[PBEsol+DMFT] tetragonal TaMnPt6 (P4/mmm): highest long-lived on-site d-electron moment in the paramagnetic (PM) phase = 4.135 μB, highest instantaneous on-site magnetic moment of the d electrons = 4.210 μB
[PBEsol+DMFT] tetragonal CoPtCu2(100) surface (I4/mmm), 3.6 Å thick film: highest long-lived on-site d-electron moment in the paramagnetic (PM) phase = 1.884 μB, highest instantaneous on-site magnetic moment of the d electrons = 1.962 μB